Calculated properties

We ran r²SCAN+rVV10 on rescaled rev-vdW-DF2 geometries on Sn in place of one Ru atom 0.8 Å below the stepped Ru(10-15) surface (remark: the same calculation in rev-vdW-DF2 missed its lab check on pure metals) and found that its substitutional energy of Sn at the Ru site (reference states: crystalline α-Sn and Ru) is -1.59 eV and its ΔE_seg (this site minus the equivalent site at 3.9 Å depth) is -2.15 eV. When substitutional Ru at the Ni site 0.1 Å below the Ni/Si-terminated NiSi(010) surface (axes b < a < c) is calculated with RPBE on rescaled rev-vdW-DF2 geometries (remark: the same calculation in rev-vdW-DF2 missed its lab check on pure metals), the Ru-on-Ni substitutional formation energy E_form with chemical potentials from the elemental solids (Ni ferromagnetic) is 0.27 eV and the ΔE_seg (this site minus the equivalent site at 5.0 Å depth) is 0.26 eV. When a single Ru impurity on a lattice site in the uppermost plane of the stepped (211) surface of Rh is calculated with RPBE on rescaled rev-vdW-DF2 geometries (remark: the same calculation in rev-vdW-DF2 missed its lab check on pure metals), the energy to replace one rhodium atom with ruthenium using the elemental solids as reservoirs is 0.54 eV and the ΔE_seg (this site minus the equivalent site at 4.5 Å depth) is 0.48 eV. We ran BEEF-vdW on rescaled rev-vdW-DF2 geometries on Si-terminated C54-TiSi2(111) with one Ti atom 4.7 Å below the surface replaced by P (axes a < b < c) (remark: the same calculation in rev-vdW-DF2 missed its lab check on pure metals; the clean surface is partly reconstructed) and found that its E_subst for P replacing Ti, with μ(P) = E(PH3, gas) − (3/2)E(H2, gas) and μ(Ti) = E(solid Ti) per atom is 3.88 eV. When As in place of one Si atom 2.5 Å below the Si-terminated tetragonal MoSi2(112) surface is calculated with r²SCAN+rVV10 on rescaled rev-vdW-DF2 geometries (remark: the same calculation in rev-vdW-DF2 missed its lab check on pure metals), the E_subst for As replacing Si, with μ(As) = E(AsH3, gas) − (3/2)E(H2, gas) and μ(Si) = E(solid Si) per atom is 0.18 eV and the ΔE_seg (this site minus the equivalent site at 4.4 Å depth) is 0.14 eV. We ran rev-vdW-DF2 on As substituting for one Ir atom at a depth of 4.4 Å in Ir(111) (remark: this method missed its lab check on pure metals) and found that its E_subst for As replacing Ir, with μ(As) = E(AsH3, gas) − (3/2)E(H2, gas) and μ(Ir) = E(solid Ir) per atom is 0.75 eV. We ran BEEF-vdW on rescaled rev-vdW-DF2 geometries on substitutional W at the Al site 2.5 Å below the Al/Sc-terminated Al3Sc(111) surface (remark: the same calculation in rev-vdW-DF2 missed its lab check on pure metals) and found that its energy to replace one aluminum atom with tungsten using the elemental solids as reservoirs is 1.39 eV and its ΔE_seg (this site minus the equivalent site at 4.9 Å depth) is -0.09 eV. We ran BEEF-vdW on rescaled rev-vdW-DF2 geometries on Sb-doped stepped Mo(321) (one dopant atom on the Mo site 4.0 Å below the surface) (remark: the same calculation in rev-vdW-DF2 missed its lab check on pure metals) and found that its E_subst for Sb replacing Mo, with μ(Sb) = E(SbH3, gas) − (3/2)E(H2, gas) and μ(Mo) = E(solid Mo) per atom is -0.50 eV.